Q: What does DD-RSH-CAM give for a zinc-for-lead substitution in orthorhombic PbZrO3 (Wyckoff site 4g, coordinated by 4 O atoms, average bond length 2.50 Å) (remark: this charge state isn't settled)?
A: The r_min(Zn–O), charge state q = +2 is 2.01 Å, the Zn off-site displacement, q = +2 is 0.74 Å, the r_min(Zn–O), charge state q = 0 is 2.00 Å, the Zn off-site displacement, q = 0 is 0.53 Å, the r_min(Zn–O), charge state q = -2 is 2.95 Å and the Zn off-site displacement, q = -2 is 0.33 Å.

Task: estimate the HSE result for interstitial Zn in rhombohedral BaTiO3 [R3m].
Answer: r_min(Zn–O), charge state q = +2 1.96 Å and r_min(Zn–O), charge state q = +1 1.95 Å